DFT-PBEsol gives a neutral Pt vacancy defect (10-fold site) in Pt2Ge [P31m] (27-atom simulation cell, Ge-rich chemical potentials) a formation enthalpy of -0.1 eV. DFT-PBEsol gives FeMnV2 [P4/mmm] a unit-cell parameter a of 2.839 angstrom, a c-axis length of 5.649 angstrom, a D_calc of 7.758 g/cm³, a mean distance to the closest neighbouring atom of 2.450 angstrom and a shortest interatomic distance of 2.446 angstrom. PBEsol+D3(BJ) gives Ge2SnN4 [Pm] a computed bandgap of 1.1 eV. DFT-r2SCAN predicts that a GeSc2S4(100) slab [I-4m2] (7.8 Å thick film) has a computed direct gap E_g,dir of 1.197 eV. PW91 predicts that a CuRu2Ti(110) slab [P4/mmm] (8.7 Å thick film) has an E_vac − E_F of 4.5 eV. BLYP predicts that a L11 CuNi(11-20) slab (7.4 Å thick film) has a density of electronic states g(E) within roughly 0.2 eV on either side of the Fermi level of 0.991 states/eV per atom, a spin polarization around the Fermi energy of -60.96 % and a maximum atom-resolved spin moment of 0.549 μ_B. SevenNet-l3i5+D3(BJ) (machine-learned potential) predicts that a neutral Al vacancy defect in wurtzite AlP [P63mc] (36-atom simulation cell, Al-rich chemical potentials) has a formation enthalpy of 3.8 eV. rSCAN predicts that the (11-20) surface of MgZnO2 [R-3m] (9.1 Å film) (remark: doubtful: it includes the strain energy of another functional's geometry) has a surface energy γ of 2.0 J/m^2.